Simulation summary

We ran DFT-r2SCAN on PrRhZn (Pnma) and found that its nearest neighbours (Rh–Zn) is 2.62 Å and its nearest neighbours (Pr–Rh) is 2.87 Å.

We ran DFT-r2SCAN on ScIn2CrS6 (R3) and found that its nearest neighbours (Cr–S) is 2.43 Å, its nearest neighbours (In–S) is 2.55 Å and its nearest neighbours (Sc–S) is 2.56 Å.

When Cr2RuRh (Pmmn) is calculated with DFT-r2SCAN, the nearest neighbours (Cr–Ru) is 2.60 Å and the nearest neighbours (Cr–Rh) is 2.62 Å.

When Mn3Pd2Au4 (P-1) is calculated with DFT-r2SCAN, the nearest neighbours (Mn–Pd) is 2.71 Å, the nearest neighbours (Mn–Au) is 2.76 Å and the nearest neighbours (Pd–Au) is 2.76 Å.